PBEsol ΔSCF on r²SCAN+rVV10 geometries run on hydroxylated (001) surface of monoclinic HfO2 with 7.6 bridging OH groups per nm², surface Hf atom (bonded to 7 O; 1.4 Å below the adsorbate-free surface's top heavy atom) beside reacted XeF2 (split into Xe (with no bond to the surface) and 2 × F (on Hf)), coverage 0.95 per nm² (remark: its lab check passed, but had no case like this; other products may be lower; less sure for a transition metal in a compound) finished: Hf 4f7/2 binding energy shift relative to the substrate peak = -0.23 eV